Calculated properties

When the (110) face of B1 indium arsenide (film 12.0 angstroms in thickness) is calculated with LDA, the electronic DOS in a window of about ±0.2 eV centered on the Fermi energy is 0.577 states/eV per atom.

When As3Cd2SbSn2 (space group C2, no. 5) is calculated with HLE16, the calculated E_gap (HOMO-LUMO) is 0.000 eV.